Computed values

Zr diffusion along the Σ13 (320)[001] symmetric tilt grain boundary in fcc Cu | DFT-r2SCAN (remark: this method missed its lab check) | substitutional zirconium energy relative to the most stable zirconium state there 0.00 eV | energy difference between the substitutional Zr–vacancy pair on Cu sites and the most stable state of Zr there 0.04 eV | energy of the Zr interstitial/interstitialcy relative to the lowest-energy Zr configuration there 0.06 eV